## Rh2AgSn (Fm-3m, cubic)
HSE06 results
lowest optical phonon at the zone centre (negative if imaginary): 161.7 cm⁻¹

## Hg5Zn2Te7 (I-4m2, tetragonal)
Stillinger-Weber (force field) results
lowest optical phonon at the zone centre (negative if imaginary): 21.22 cm⁻¹

## Ca2Cu4Te3Se (Cm, monoclinic), pressure: 3 GPa
PBEsol results
lowest optical phonon at the zone centre (negative if imaginary): 39.04 cm⁻¹

## Rh2CdZn3 (Cmmm)
HSE06 results
lowest optical phonon at the zone centre (negative if imaginary): 100.7 cm⁻¹